Calculated properties

PBE+D3(BJ) gives Ba2C (R-3m, No. 166) (lattice parameters set to Ba2N values) a calculated VBM–CBM gap of 0.00 eV. SCAN gives Au2In3Sb (R3m, No. 160) a calculated VBM–CBM gap of 0.00 eV.